Calculated properties

| Formula | System | Theory | Remark | Result |
|---|---|---|---|---|
| gaseous FeF2(CO)3⁻ | doublet, anion of: tricarbonyldifluoroiron | ωB97X-D3(BJ) | a ground state's spin is unsure | Fe-F distance (center to ligand) 1.902 Å; shortest Fe-C distance (center to ligand) 1.786 Å; longest Fe-C distance (center to ligand) 1.881 Å; smallest C-Fe-C angle 95 degrees; largest C-Fe-C angle 98 degrees; smallest C-Fe-F angle 86 degrees |
| gaseous FeF2 | - | PBE0-D3(BJ) | - | Fe-F distance (centre to ligand) 1.748 Å; intrinsic atomic orbital charge on the central Fe 1.40 e; Bader charge on the central Fe 1.44 e |